Formula & Symmetry & Case & Method & Remark & Highest optical phonon frequency at Γ [cm^-1] \\
\hline
wurtzite AlP & P63mc & +2% uniaxial strain along [1-100] & PBE & without LO-TO splitting & 420 \\